Q: What does DFT-r2SCAN give for a-In0.85Hf0.15O1.575 (remark: a learned potential made the glass)?
A: The ε_s is 16.6.

Q: What does a learned potential give for a-Al0.61Si0.34Ti0.05O1.695?
A: The ρ is 2.663 g/cc, the number of atoms per unit volume is 77.85 atoms/nm³ and the cation coordination number (average) is 4.277.

Q: What does r2SCAN+rVV10 give for amorphous Si55Y36Mg9 oxide (remark: a learned potential made the glass)?
A: The ρ is 3.590 g/cc, the E is 96.9 GPa, the avg. CN of cations is 5.03, the average distance between bonded atoms is 1.994 Å and the energy of formation from the elements is -3.31 eV per atom.

Q: What does r2SCAN+rVV10 give for a-Ge13Sb38Se49 (remark: a learned potential made the glass)?
A: The ρ is 5.219 g/cc, the E is 22.3 GPa, the ⟨CN⟩ is 2.77, the average distance between bonded atoms is 2.629 Å and the energy of formation from the elements is -0.120 eV per atom.